1. ScNi in Pm-3m: DFT-r2SCAN compression modulus 117 GPa
2. Na2SrCo(PO4)2 in P21/c, #14: r2SCAN+U cell volume per atom 12 Å^3/atom